[r²SCAN] trigonal VSiC2 (space group P3m1, trigonal), on the lattice of NbSiC2: density of states within about 0.4 eV of the Fermi energy = 0.399 states/eV per atom, spin polarization near the Fermi level = 77.53 %, largest local spin magnetic moment μ_spin = 0.874 μB
[PBE] LiBiHf2O6 (space group C2/m), +0.8% biaxial strain in the (001) plane: volume = 15.6 Å³ per atom
[r²SCAN] trigonal Cd3SeTe2 (space group P3m1, trigonal): enthalpy of formation = -0.62 eV/atom
[MACE-MPA-0 (machine-learned potential)] stannite-type Cu2ZnSiS4: Hill-averaged shear modulus G_H = 32.72 GPa, modulus of elasticity (Hill average) = 86.13 GPa, elastic stiffness c11 = 106.4 GPa, elastic stiffness c12 = 67.57 GPa, elastic stiffness c13 = 64.27 GPa, elastic stiffness c33 = 99.35 GPa